First-principles data

formula  space group  system  functional  remark  result
Pt₂In₃  No. 164  -  DFT-HSE06  -  elastic stiffness constant C33 241.9 GPa; elastic stiffness constant C44 49.13 GPa; Poisson's ratio νH in the Hill approximation 0.331; longitudinal wave velocity of the polycrystalline aggregate 3.976 km/s; isotropic aggregate VS 1.999 km/s; Debye temperature from elastic constants 245.5 K
Pt₂Pb₅  No. 166  -  DFT-PBEsol  -  elastic stiffness constant C33 78.94 GPa; elastic stiffness constant C44 25.13 GPa; Poisson's ratio νH in the Hill approximation 0.387; longitudinal wave velocity of the polycrystalline aggregate 2.692 km/s; isotropic aggregate VS 1.157 km/s; Debye temperature from elastic constants 130.7 K
Ba₂Sc₂O₅  No. 123  -  DFT-PBEsol  -  elastic stiffness constant C33 161.4 GPa; elastic stiffness constant C44 51.96 GPa; Poisson's ratio νH in the Hill approximation 0.321
BaRu₃Ni₂  No. 191  -  DFT-PBEsol  -  elastic stiffness constant C33 260.9 GPa; elastic stiffness constant C44 62.17 GPa; Poisson's ratio νH in the Hill approximation 0.404
Nb₂NiAl₃  No. 166  -  DFT-r2SCAN  -  elastic stiffness constant C33 332.0 GPa; elastic stiffness constant C44 117.5 GPa; Poisson's ratio νH in the Hill approximation 0.215; longitudinal wave velocity of the polycrystalline aggregate 7.356 km/s; isotropic aggregate VS 4.434 km/s; Debye temperature from elastic constants 594.2 K
BaRu2AsP  I4mm  -  HSE12s  -  elastic stiffness constant C33 102.6 GPa; elastic stiffness constant C44 34.55 GPa; Poisson's ratio νH in the Hill approximation 0.262; longitudinal wave velocity of the polycrystalline aggregate 4.727 km/s; isotropic aggregate VS 2.683 km/s; Debye temperature from elastic constants 325.9 K
BaLa₅Se₈  No. 82  in the unit cell of BaLa₅S₈  DFT-PBEsol  -  elastic stiffness constant C33 206.2 GPa; elastic stiffness constant C44 44.28 GPa; Poisson's ratio νH in the Hill approximation 0.296; longitudinal wave velocity of the polycrystalline aggregate 4.916 km/s; isotropic aggregate VS 2.646 km/s; Debye temperature from elastic constants 306.8 K
RbBrF₂  No. 166  in the unit cell of CsBrF₂  DFT-HSE06  -  elastic stiffness constant C33 15.13 GPa; elastic stiffness constant C44 1.38 GPa; Poisson's ratio νH in the Hill approximation 0.299
CsZnP  No. 187  -  DFT-r2SCAN  -  elastic stiffness constant C33 65.50 GPa; elastic stiffness constant C44 15.48 GPa; Poisson's ratio νH in the Hill approximation 0.226; longitudinal wave velocity of the polycrystalline aggregate 4.016 km/s; isotropic aggregate VS 2.389 km/s; Debye temperature from elastic constants 258.6 K
LaHBrI  No. 164  in the unit cell of YHBrI  r2SCAN+D3(BJ)  -  elastic stiffness constant C33 56.45 GPa; elastic stiffness constant C44 10.18 GPa; Poisson's ratio νH in the Hill approximation 0.296
tungsten oxytetrachloride (WOCl₄)  No. 79  -  vdW-DF3-opt1  -  elastic stiffness constant C33 89.71 GPa; elastic stiffness constant C44 11.33 GPa; Poisson's ratio νH in the Hill approximation 0.228
SrScNi2Ga2  P-3m1  on the lattice of SrScPt2Ga2  DFT-r2SCAN  doubtful: a control may not isolate what it is meant to, or may not be quite as described  elastic stiffness constant C33 83.71 GPa; elastic stiffness constant C44 21.82 GPa
CoAu2Sn2  P3m1  -  DFT-PBEsol  -  elastic stiffness constant C33 125.0 GPa; elastic stiffness constant C44 39.85 GPa; Poisson's ratio νH in the Hill approximation 0.395; longitudinal wave velocity of the polycrystalline aggregate 3.507 km/s; isotropic aggregate VS 1.460 km/s; Debye temperature from elastic constants 184.3 K
HfZrAl  P63/mmc  -  vdW-DF  -  elastic stiffness constant C33 181.3 GPa; elastic stiffness constant C44 57.04 GPa; Poisson's ratio νH in the Hill approximation 0.284; longitudinal wave velocity of the polycrystalline aggregate 4.729 km/s; isotropic aggregate VS 2.599 km/s; Debye temperature from elastic constants 313.2 K
MgCoNi2B  P4/mmm  -  DFT-HSE06  -  elastic stiffness constant C33 390.1 GPa; elastic stiffness constant C44 81.29 GPa; Poisson's ratio νH in the Hill approximation 0.286; longitudinal wave velocity of the polycrystalline aggregate 6.714 km/s; isotropic aggregate VS 3.676 km/s; Debye temperature from elastic constants 549.6 K
LuCdSn₂  No. 129  -  DFT-PBEsol  -  elastic stiffness constant C33 100.5 GPa; elastic stiffness constant C44 40.57 GPa; Poisson's ratio νH in the Hill approximation 0.282; longitudinal wave velocity of the polycrystalline aggregate 3.502 km/s; isotropic aggregate VS 1.929 km/s; Debye temperature from elastic constants 224.5 K
V₄InC₂As  No. 187  -  DFT-HSE06  -  elastic stiffness constant C33 333.3 GPa; elastic stiffness constant C44 148.4 GPa; Poisson's ratio νH in the Hill approximation 0.239; longitudinal wave velocity of the polycrystalline aggregate 7.086 km/s; isotropic aggregate VS 4.149 km/s; Debye temperature from elastic constants 594.4 K
HfAu₄  No. 87  -  DFT-PBEsol  -  elastic stiffness constant C33 211.1 GPa; elastic stiffness constant C44 76.22 GPa; Poisson's ratio νH in the Hill approximation 0.376; longitudinal wave velocity of the polycrystalline aggregate 3.607 km/s; isotropic aggregate VS 1.608 km/s; Debye temperature from elastic constants 208.5 K
ordered Sr₂Zn₀.₅Cd₀.₅Sn₂OS₆  No. 81  -  DFT-r2SCAN  -  elastic stiffness constant C33 79.79 GPa; elastic stiffness constant C44 16.67 GPa; Poisson's ratio νH in the Hill approximation 0.300; longitudinal wave velocity of the polycrystalline aggregate 4.262 km/s; isotropic aggregate VS 2.277 km/s; Debye temperature from elastic constants 257.1 K
MgZrCu  No. 129  -  DFT-PBEsol  -  elastic stiffness constant C33 104.4 GPa; elastic stiffness constant C44 54.80 GPa; Poisson's ratio νH in the Hill approximation 0.255; longitudinal wave velocity of the polycrystalline aggregate 4.865 km/s; isotropic aggregate VS 2.791 km/s; Debye temperature from elastic constants 350.5 K
La₄Al₂O  No. 139  in the unit cell of La₄In₂O  DFT-PBEsol  -  elastic stiffness constant C33 53.63 GPa; elastic stiffness constant C44 9.72 GPa; Poisson's ratio νH in the Hill approximation 0.327; longitudinal wave velocity of the polycrystalline aggregate 3.713 km/s; isotropic aggregate VS 1.883 km/s; Debye temperature from elastic constants 205.1 K
Pb2Mg2SSe3  P4mm  -  DFT-PBEsol  -  elastic stiffness constant C33 123.0 GPa; elastic stiffness constant C44 13.71 GPa; Poisson's ratio νH in the Hill approximation 0.291; longitudinal wave velocity of the polycrystalline aggregate 3.793 km/s; isotropic aggregate VS 2.059 km/s; Debye temperature from elastic constants 236.8 K
CsHgScCl₆  No. 149  -  DFT-PBEsol  -  elastic stiffness constant C33 15.23 GPa; elastic stiffness constant C44 5.65 GPa; Poisson's ratio νH in the Hill approximation 0.369; longitudinal wave velocity of the polycrystalline aggregate 2.562 km/s; isotropic aggregate VS 1.166 km/s; Debye temperature from elastic constants 121.9 K
BaAt₂  No. 164  -  HSE06+D3  -  elastic stiffness constant C33 8.39 GPa; elastic stiffness constant C44 2.43 GPa; Poisson's ratio νH in the Hill approximation 0.295